First-principles data

[PBEsol on HSE06 geometries] AlN, Mg–C defect pair (Mg_Al–C_N), charge 0, spin 1, about Cs symmetry, nucleus: N with 4 Al at 1.88 to 1.90 Å, 2.97 Å from the atom with the most spin, mean of 2 alike (remark: the ground state is unsure; the sign means little, as η is near 1): ¹⁴N nuclear quadrupole coupling constant = 0.27 MHz